Computed values

DFT-r2SCAN run on amorphous InGaZnO4, In atom (neighbours O at 2.08, 2.28, 2.31, 2.38 and 2.47 Å; nearest metal Zn at 2.92 Å; 2.24 Å from the defect) with the most spin in its sphere at an O vacancy holding two H (charge +1; as one H on metal and a hydroxyl; the missing O was bonded to 1 In and 2 Ga; nearest metals Ga at 2.0 Å, Ga at 2.2 Å, In at 2.3 Å, Zn at 2.9 Å and Zn at 3.0 Å) (remark: a learned potential made the glass; it may ionize in a larger cell; this form is never the stable one in HSE06) finished: net s spin on the atom (in its PAW sphere) = 0.181 electrons, net p spin on the atom (in its PAW sphere) = 0.058 electrons, net d spin on the atom (in its PAW sphere) = -0.001 electrons